Computed values

HfGeO4 (space group Cmmm), fluorine at the oxygen position (next to 1 Ge and 2 Hf), doped with 6.25% fluorine, biaxially strained by -0.8% in the ordered crystal's own (010) plane
functional: DFT (PBEsol)
calculated widest gap near the Fermi level: 1.859 eV
calculated gap between filled and empty levels: 0.000 eV

Cu3VSe4 (space group P-43m)
functional: DFT (LDA)
energy of formation: -0.45 eV/atom

AlCl3 (space group C2/m), freestanding sheet, 4 ML
functional: r²SCAN+D4
hole mass (harmonic mean over directions): 1.831 m_e

AlP, thin film exposing the (110) face, approximately 8 Å thick
functional: hybrid DFT (HSE06)
calculated smallest direct gap: 2.568 eV

ordered W0.5Mo0.5S2 (space group Pmma), freestanding sheet, 3 ML
functional: PBE0@PBE
ionization energy: 5.79 eV

HgBa2CuO4 (space group P4/mmm), neutral barium vacancy, pure-element reservoirs, 32-atom supercell
functional: DFT (LDA)
defect formation energy: 7.33 eV

(001)-oriented barite-type KO4Cl surface, 7.3 Å thick layer
functional: DFT (PBE)
ionization energy: 7.29 eV

ordered Sc0.75Al0.25N (space group Pm-3m), neutral oxygen in an interstitial position, pure-element reservoirs, 32-atom supercell
functional: MACE-MPA-0+D3(BJ) (machine-learned potential)
defect formation energy: 0.38 eV

beta-Si3N4 (space group P63/m), C substituting for N (site 1 of 2), 1 in 16
functional: DFT (PBE)
net spin moment of the cell: 1 μB
largest spin moment on one atom: 0.773 μB

(110)-oriented MnP-type NiSi surface, 5.6 Å thick layer
functional: r²SCAN+rVV10
density of states within about 0.2 eV of the Fermi level: 0.407 states/eV per atom

Sb2SeTe2 (space group R3m), sheet, 2 layers
functional: HSEsol
remark: doubtful
electron affinity: 4.09 eV

Sb2Se3, neutral selenium vacancy (site 2 of 3) in a sheet, cell size N_atoms = 30
functional: DFT (PBE)
electron affinity: 4.39 eV

ordered Cd0.6Hg0.2Zn0.2Se (space group P1), bismuth at the selenium position (site 4 of 6), substitution level 1/20
functional: DFT (r2SCAN)
remark: doubtful
net spin moment of the cell: 0.333 μB
largest spin moment on one atom: 0.051 μB

(11-20)-oriented AuAg surface (space group P-6m2), 5.8 Å thick layer
functional: DFT (PBE)
mean distance to the nearest neighbour: 2.775 Å
distance between the film's outermost nuclei: 4.263 Å
shortest distance between two atoms: 2.714 Å

(0001)-oriented CaMg2Sb2 surface (space group P-3m1), 22.7 Å thick layer
functional: HSE06@PBE
calculated smallest direct gap: 2.257 eV

Mg2Si (space group Fm-3m), (110) surface, 8.9 Å film
functional: DFT (PBEsol)
ionization energy: 3.88 eV

(110)-oriented NbN surface (space group I41md), 6.2 Å thick layer
functional: DFT (PBE)
electron affinity: 2.79 eV

AgGaO2 (space group P3m1), neutral silver vacancy, cell size N_atoms = 36
functional: DFT (r2SCAN)
remark: doubtful
density of states within about 0.4 eV of the Fermi level: 0.225 states/eV per atom

Li2MgSi (space group P-43m), neutral Si-on-Mg antisite (next to 8 Li, 2 Mg and 4 Si), 32-atom cell, from the pure elements
functional: PET-OMAD-S (machine-learned potential)
defect formation energy: 1.37 eV

Hf2ZrSe3Te3 (space group Cm), sheet, 2 layers
functional: DFT (PBE)
density of states within about 0.2 eV of the Fermi level: 0.175 states/eV per atom

Mg2HgS2Se (space group P3m1), Bi substituting for Se, 1 in 4
functional: hybrid DFT (HSE06)
calculated gap between filled and empty levels: 0.000 eV

tetrataenite (NiFe), (101) surface plane, 12.1 Å thick layer
functional: DFT (PBE)
density of states within about 0.2 eV of the Fermi level: 0.790 states/eV per atom
spin polarisation near the Fermi level: -48.46 %
largest spin moment on one atom: 2.740 μB

(010)-oriented BiSb3SeTe5 surface (space group Cm), 6.4 Å thick layer
functional: DFT (PBE)
ionization energy: 4.77 eV

GeSi5 (space group P3m1), indium at the silicon position (site 4 of 10), 10% In-doped
functional: hybrid DFT (HSE06)
calculated gap between filled and empty levels: 0.000 eV

SnCd2Te3 (space group I4/mmm)
functional: DFT (PBE)
volume: 29.7 Å³/atom

wurtzite CdS (space group P63mc)
functional: DFT (PBEsol)
remark: doubtful: it includes the strain energy of another functional's geometry
energy of formation: -0.64 eV/atom
measured: formation enthalpy = -161.9 kJ/mol (greenockite, 298.15 K)

(110)-oriented beta-Li3Sb surface, 11.5 Å thick layer
functional: HSE06@PBE
electron affinity: 2.87 eV
measured: Li3Sb (hexagonal, P63/mmc): electron affinity = 2.9 eV (n-type)

(100)-oriented GaAl2As3 surface (space group Imm2), 8.0 Å thick layer
functional: MACE-MPA-0 (machine-learned potential)
surface energy: 0.62 J/m2

(110)-oriented TiRhCoAl surface (space group P4mm), 4.2 Å thick layer
functional: DFT (PBEsol)
density of states within about 0.2 eV of the Fermi level: 0.774 states/eV per atom

(11-20)-oriented AgInTe2 surface (space group R3m), 9.3 Å thick layer
functional: DFT (PBEsol)
ionization energy: 5.00 eV

Al3PAs2 (space group P3m1), (11-20) surface, 6.0 Å film
functional: DFT (PBE)
mean distance to the nearest neighbour: 2.412 Å
distance between the film's outermost nuclei: 4.533 Å
shortest distance between two atoms: 2.339 Å

Si3C (space group P-4m2), arsenic at the silicon position (next to 2 C), 1-in-24 doping, with +1.2% equibiaxial strain parallel to (001)
functional: DFT (r2SCAN)
density of states within about 0.4 eV of the Fermi level: 0.111 states/eV per atom